First-principles data

At the r2SCAN level, a (110)-oriented surface of RuV8 [I4/mmm] (slab thickness = 6.3 Å) (remark: doubtful) shows a density of states within about 0.2 eV of the Fermi level of 1.297 states/eV per atom.

At the PBEsol level, MgSc2Hf [R-3m] shows a density of states within about 0.2 eV of the Fermi level of 1.370 states/eV per atom and a mean Fermi velocity of 1.740 10⁵ m/s.

At the r²SCAN+rVV10 level, Pd2GeSi [P4mm] shows a density of states within about 0.2 eV of the Fermi level of 0.231 states/eV per atom and a mean Fermi velocity of 7.761 10⁵ m/s.

At the BEEF-vdW level, Zn2InAl2 [I4/mmm] shows a density of states within about 0.2 eV of the Fermi level of 0.303 states/eV per atom.

At the LDA level, a (100) film of WCo3 (about 8 Å thick ({0001} on the underlying hexagonal axes)) shows a density of states within about 0.2 eV of the Fermi level of 1.189 states/eV per atom, a spin polarisation near the Fermi level of -36.22 % and a largest spin moment on one atom of 0.767 μB.

At the PBEsol level, the (110) surface of Hf2NiAg3 [P4mm] (7.2 Å film) shows a density of states within about 0.2 eV of the Fermi level of 0.656 states/eV per atom and a largest spin moment on one atom of 0.000 μB.

At the HISS level, AgPdSr2 [Fm-3m] shows a density of states within about 0.2 eV of the Fermi level of 0.426 states/eV per atom and a mean Fermi velocity of 7.437 10⁵ m/s.

According to LDA, a (11-20)-oriented surface of AlNi [P3m1] (slab thickness = 5.4 Å) has a density of states within about 0.2 eV of the Fermi level of 0.841 states/eV per atom.